First-principles data

| crystal | symmetry | theory | result |
|---|---|---|---|
| hexagonal Nb$_3$AsS$_3$ | P6$_3$/m | r2SCAN | shear modulus 55.7 GPa; elastic modulus 139 GPa; Poisson's ratio 0.25; ρ$_{calc}$ 5.26 g cm⁻³; inverse volume compressibility 91.1 GPa; universal anisotropy factor A$_U$ 0.27 |
| cubic RuPdGa$_2$ | Fm$\bar{3}$m | r2SCAN | DOS at E$_F$ 0.41 per eV per atom |